DFT results

According to r2SCAN, without spin-orbit coupling, at 300 K, Cu2MgSiS4 (Pmn21) has a DOS effective mass of electrons m_de of 0.29 m_0 and a DOS effective mass m_d* for holes of 1.61 m_0.
At the r²SCAN level, BaPtIn2 (Cmcm) shows a total magnetic moment per atom of 0.00 μB per atom.